Simulation summary

Task: estimate the rev-vdW-DF2 result for Ru(Me-amd)(CO)2 adsorbed on Ru(10-15) precovered with 17.7 Si per nm² (1.69 nm² cell, Me-amd: N,N'-dimethylacetamidinate) (remark: the surface itself rearranges; the layer rearranges into a lower form than its reference; the layer is metastable).
Answer: d_Ru–C of the adsorbed species 1.91 angstrom and d_C–O of the adsorbed species 1.16 angstrom